{"formula": "intermetallic Pd6HfSn", "sg": "Fm-3m", "xc": "HSE06", "remark": "doubtful: it includes the strain energy of another functional's geometry", "energy relative to the composition-weighted average of Pd3Sn and Pd3Hf in their Pm-3m forms [meV/atom]": 11.66}